- YRu3Al2 (P6/mmm): MACE-MPA-0 (machine-learned potential) formation energy per atom -0.41 eV atom⁻¹
- calcium cerium cobalt oxide CaCeCoO$_4$ (Aem2): PBEsol (remark: doubtful: it includes the strain energy of another functional's geometry) formation energy per atom -2.49 eV atom⁻¹
- ordered Ba$_{0.5}$Sr$_{0.5}$Ga$_4$ (C2/m): RPBE formation energy per atom -0.46 eV atom⁻¹
- cubic BAs (F-43m): PBE formation energy per atom -0.02 eV atom⁻¹